Calculated properties

| Compound | System | Method | Remark | Defect-induced change in the 1s binding energy of one nitrogen atom 2.9 Å from the center of the defect (initial-state model, relative to the perfect crystal) [eV] | Defect-induced change in the 1s binding energy of one nitrogen atom 3.0 Å from the center of the defect (initial-state model, relative to the perfect crystal) [eV] | Average change in silicon 2p binding energy from its perfect-crystal value for 2 atoms 3.6 Å from the defect center (initial-state approximation) [eV] | Initial-state Si 2p ΔBE referenced to the defect-free host (1 atom, distance to defect center 3.9 Å, algebraic minimum over 2 nonequivalent sites at that distance) [eV] | Initial-state Si 2p core-level binding energy shift relative to the pristine crystal for an atom 3.9 Å from the defect center (higher value of 2 inequivalent site types at that distance) [eV] | Defect-induced change in the 2p binding energy of one silicon atom 4.2 Å from the center of the defect (initial-state model, relative to the perfect crystal) [eV] |
|---|---|---|---|---|---|---|---|---|---|
| beta-trisilicon tetranitride | complex formed by P incorporated on the Si sublattice and Ge incorporated on the Si sublattice (PSi–GeSi), charge +1 | r2SCAN | such values missed their lab check | 1.47 | 0.64 | 0.69 | 0.33 | 0.70 | 0.33 |